crystal  system  theory  remark  C Bader charge (ground state) [e]  net Bader charge of the core-ionized carbon atom, core-hole charge included [e]  increase in the adsorbate's Bader electron population with the core hole (an overestimate of the charge transfer)
SiO2(101) (α-cristobalite, single SiOH: 4.9 nm⁻²)  C atom (in C2H5S; bonded to 3 H and C) of the adsorbed product of the step OH* + EtSH → SEt* + H2O, at a coverage of 0.61/nm²  r2SCAN on r2SCAN+rVV10 geometries  the product may have lower forms  -0.01  -1.09  0.10